| Compound | Symmetry | Case | Theory | Result |
|---|---|---|---|---|
| IrCu | P6_3/mmc | treated as non-magnetic | r2SCAN | energy of formation 0.07 eV per atom |
| AgZn2GaSe4 | I-42m | - | r2SCAN+rVV10 | calculated band gap 1.29 eV |